Computed values

| crystal | space group | functional | colour CIELAB (L*) | colour CIELAB (a*) | colour CIELAB (b*) | colour CIELAB (C*) |
|---|---|---|---|---|---|---|
| Pt<sub>7</sub>GaGe<sub>2</sub> | #139 | DFT-r2SCAN | 82 | -2 | 2 | 3 |
| SrAlAs | #62 | r2SCAN+rVV10 | 70 | -1 | -2 | 2 |
| MgPtIn<sub>5</sub> | #123 | DFT-r2SCAN | 93 | -1 | 3 | 3 |
| ZrNb3B4 | Pmm2 | DFT-r2SCAN | 75 | 2 | 2 | 3 |
| Sc<sub>3</sub>AuAl<sub>3</sub>Sn<sub>2</sub> | #189 | DFT-r2SCAN | 76 | 3 | 2 | 3 |
| Co<sub>5</sub>Al<sub>3</sub> | #65 | DFT-r2SCAN | 76 | 5 | 4 | 7 |
| YNiZn2 | Cmcm | DFT-r2SCAN | 78 | -1 | -5 | 5 |
| YSc3As4 | Cmmm | DFT-r2SCAN | 70 | 1 | 1 | 1 |
| Mo<sub>2</sub>Rh<sub>2</sub>Pt<sub>5</sub> | #12 | DFT-r2SCAN | 88 | 0.00 | 0.00 | 0.00 |
| Y6CuS4 | Cmcm | DFT-r2SCAN | 74 | 6 | 20 | 21 |
| Ce<sub>6</sub>B<sub>2</sub>C<sub>3</sub>Br<sub>3</sub> | #10 | DFT-r2SCAN | 62 | 0.00 | 3 | 3 |
| Ca<sub>2</sub>YRh<sub>9</sub> | #166 | DFT-r2SCAN | 85 | 0.00 | 3 | 3 |
| SrSn6Bi2 | C2/m | r2SCAN+rVV10 | 86 | 1 | 0.00 | 1 |
| Y<sub>2</sub>Zr | #139 | DFT-r2SCAN | 79 | 0.00 | 4 | 4 |
| MgNiCuZn | #216 | DFT-r2SCAN | 77 | 1 | 1 | 2 |
| FeRu | P4/mmm | DFT-r2SCAN | 83 | 1 | 0.00 | 1 |